Computed values

hexagonal Co [P6_3/mmc, No. 194], freestanding [10-10]-oriented nanowire, 0.43 nm in diameter,, 6 atoms per period; RPBE on rescaled PBEsol geometries (remark: a lower magnetic state may have been missed); maximum atomic magnetic moment: 2.00 μ_B; algebraically smallest magnetic moment on any atom (largest moment defined as positive): 1.84 μ_B; Σμ_i over all atoms in the 6-atom cell: 11.68 μ_B
cubic Ta [Im-3m, No. 229], suspended (111)-oriented film, 1.81 nm in thickness,, thickness of 19 atomic planes; RPBE on rescaled r2SCAN geometries (remark: functionals differ widely on its moments); maximum atomic magnetic moment: 0.00 μ_B
IrAl [Pm-3m], free-standing 1.33 nm diameter [111] nanowire, 54 atoms per repeat, as Al27Ir27; r²SCAN (remark: magnetic here, unlike the bulk, perhaps spuriously; functionals differ widely on its moments; its moments gain little, and may vanish with more k-points); maximum atomic magnetic moment: 0.15 μ_B; algebraically smallest magnetic moment on any atom (largest moment defined as positive): 0.00 μ_B; Σμ_i over all atoms in the 54-atom cell: 1.05 μ_B
cubic CoSi [P2_13, No. 198], suspended (100)-oriented film, 0.66 nm in thickness,, 12 atomic planes, top and bottom both Co/Si-terminated, each 0.87 Å from the next Co/Si layer inward as cut, ordered overlayer of 5.2 O adatoms per nm² on the upper surface; RPBE on rescaled r2SCAN geometries; maximum atomic magnetic moment: 0.70 μ_B; algebraically smallest magnetic moment on any atom (largest moment defined as positive): -0.02 μ_B; Σμ_i over all atoms in the 13-atom cell: 2.03 μ_B
cubic Rh [Fm-3m, No. 225], suspended (100)-oriented film, 0.38 nm in thickness,, thickness of 2 atomic planes; r²SCAN (remark: magnetic here, unlike the bulk, perhaps spuriously; functionals differ widely on its moments); maximum atomic magnetic moment: 0.72 μ_B; Σμ_i over all atoms in the 2-atom cell: 1.44 μ_B
hexagonal Ru [P6_3/mmc, No. 194], suspended (10-10)-oriented film, 0.7 nm in thickness,, 6 atomic planes, Ru termination top and bottom with bulk-truncated d12 = 0.78 Å, ordered O adsorption on the top side, coverage 8.7 atoms/nm²; PBEsol on rescaled r2SCAN geometries (remark: functionals differ widely on its moments); maximum atomic magnetic moment: 0.17 μ_B; algebraically smallest magnetic moment on any atom (largest moment defined as positive): 0.00 μ_B; Σμ_i over all atoms in the 7-atom cell: 0.24 μ_B